Calculated properties

Calculations on monoclinic BeB₆ [No. 12] with DFT (PBE) yield a ρ_calc of 2.53 g/cm³, a decomposition energy (negative if stable) of 264 meV/atom, a cohesive energy per atom of 5.63 eV atom⁻¹ and a N(EF) of 0.14 per eV per atom. As measured, BeB6 (tetragonal) has a density of 2.35 g/cm³ (theoretical density). Calculations on orthorhombic LiIrO₃ [No. 70] with r2SCAN meta-GGA yield a ρ_calc of 7.39 g/cm³, a cohesive energy per atom of 4.63 eV atom⁻¹ and a N(EF) of 0.09 per eV per atom. Calculations on monoclinic Ba₃Co₂FeO₈ [No. 11] with r2SCAN+U yield a ρ_calc of 5.99 g/cm³ and a decomposition energy (negative if stable) of 11 meV/atom. Calculations on tetragonal LiRuAs [No. 129] with r2SCAN meta-GGA yield a ρ_calc of 6.17 g/cm³, a cohesive energy per atom of 4.17 eV atom⁻¹ and a N(EF) of 0.312 per eV per atom. With DFT (PBE), we obtain for orthorhombic BaCu₂SnSe₄ [No. 40] a ρ_calc of 5.31 g/cm³, a decomposition energy (negative if stable) of -6 meV/atom and a cohesive energy per atom of 3.57 eV atom⁻¹. When it is measured, the density is 5.501 g/cm³ (orthorhombic, calculated from X-ray cell). With vdW-DF3-opt2, we obtain for SrCaBr4 [R-3m] a ρ_calc of 3.65 g/cm³ and a decomposition energy (negative if stable) of 40 meV/atom. With r2SCAN+D3, we obtain for 3R-Ta2CS2 [R-3m] a ρ_calc of 9.27 g/cm³, a decomposition energy (negative if stable) of 44 meV/atom and a N(EF) of 0.13 per eV per atom. With r2SCAN meta-GGA, we obtain for NaAlSi [F-43m] a ρ_calc of 2.12 g/cm³, a decomposition energy (negative if stable) of 175 meV/atom and a cohesive energy per atom of 3.08 eV atom⁻¹. With r2SCAN meta-GGA, we obtain for tetragonal NaBaOs₂O₆ [No. 123] a ρ_calc of 8.64 g/cm³, a decomposition energy (negative if stable) of 114 meV/atom, a cohesive energy per atom of 5.27 eV atom⁻¹ and a N(EF) of 0.23 per eV per atom. Calculations on LaCdFe2O6 [Pmc21] with r2SCAN+U yield a ρ_calc of 6.65 g/cm³, a decomposition energy (negative if stable) of 42 meV/atom and a N(EF) of 0.14 per eV per atom. Calculations on trigonal ordered CoBr₁.₅Cl₀.₅ [No. 156] with r2SCAN+rVV10 yield a ρ_calc of 4.44 g/cm³, a decomposition energy (negative if stable) of 120 meV/atom and a cohesive energy per atom of 3.24 eV atom⁻¹. Calculations on CrO(SeO4) [C2/c] with r2SCAN+rVV10 yield a ρ_calc of 4.10 g/cm³, a decomposition energy (negative if stable) of 39 meV/atom, a cohesive energy per atom of 4.22 eV atom⁻¹ and a N(EF) of 0.06 per eV per atom. Calculations on rhombohedral Rb₆(As₂O₇)(ClO₄)₂ [No. 166] with r2SCAN+rVV10 yield a ρ_calc of 3.39 g/cm³, a decomposition energy (negative if stable) of 97 meV/atom and a cohesive energy per atom of 3.51 eV atom⁻¹. With r2SCAN meta-GGA, we obtain for Ti4CoNi [P4/mmm] a ρ_calc of 5.93 g/cm³, a decomposition energy (negative if stable) of 9 meV/atom, a cohesive energy per atom of 4.95 eV atom⁻¹ and a N(EF) of 0.73 per eV per atom. With r2SCAN meta-GGA, we obtain for orthorhombic Cr₃CP [No. 63] (spin polarisation off) a ρ_calc of 6.40 g/cm³, a cohesive energy per atom of 4.39 eV atom⁻¹ and a N(EF) of 0.985 per eV per atom. With r2SCAN meta-GGA, we obtain for hexagonal TmNi₂Sn [No. 194] a ρ_calc of 10.10 g/cm³, a decomposition energy (negative if stable) of 44 meV/atom and a N(EF) of 0.45 per eV per atom.